DFT results

r2SCAN gives AuPt<sub>2</sub>Mg (P4/mmm) a R(450 nm) of 62 %, a R(550 nm) of 57 %, a R(633 nm) of 61 % and a R(650 nm) of 61 %.
r2SCAN gives Au<sub>3</sub>Ag<sub>2</sub>Ca<sub>2</sub> (C2/m) a R(450 nm) of 60 %, a R(550 nm) of 68 %, a R(633 nm) of 70 % and a R(650 nm) of 71 %.
r²SCAN+rVV10 gives Bi<sub>2</sub>Ca<sub>3</sub>O (Cmcm) a R(450 nm) of 25 %, a R(550 nm) of 43 %, a R(633 nm) of 42 % and a R(650 nm) of 43 %.
r2SCAN gives Zn<sub>2</sub>Cu<sub>2</sub>Mg (R-3m) a R(450 nm) of 61 %, a R(550 nm) of 59 %, a R(633 nm) of 53 % and a R(650 nm) of 53 %.
r2SCAN gives Zr3NiPdAuZn3 (P-6) a R(450 nm) of 54 %, a R(550 nm) of 57 %, a R(633 nm) of 61 % and a R(650 nm) of 61 %.
r²SCAN+rVV10 gives InY<sub>6</sub>Si<sub>2</sub>Te<sub>3</sub> (C2/m) a R(450 nm) of 33 %, a R(550 nm) of 33 %, a R(633 nm) of 36 % and a R(650 nm) of 36 %.
r2SCAN gives OsTmB<sub>2</sub> (Pnma) a R(450 nm) of 46 %, a R(550 nm) of 47 %, a R(633 nm) of 49 % and a R(650 nm) of 49 %.
r2SCAN gives La<sub>4</sub>GaCBi (Cmcm) a R(450 nm) of 42 %, a R(550 nm) of 44 %, a R(633 nm) of 45 % and a R(650 nm) of 45 %.